DFT results

With DFT (r2SCAN), we obtain for tetragonal CGeSi2 [I-42d] (ε_biax = +2% in the (001) plane) a hole conductivity effective mass (directional harmonic mean) of 0.408 m_e and an average of the two in-plane principal stresses (tension taken as positive) of 4.814 GPa.